Simulation summary

DFT (LDA) gives In2AlGaO6 (Cm) (remark: doubtful: it includes the strain energy of another functional's geometry) an energy of mixing from InAlO3 and InGaO3 in the C2/m structure of 3.707 meV/atom.